LDA (VWN) run on MgN4Th2Zn (space group Pmm2, no. 25) (remark: doubtful: it includes the strain energy of another functional's geometry) finished: energy of mixing from MgThN2 and ZnThN2 in the Pmmn structure = -9.192 meV/atom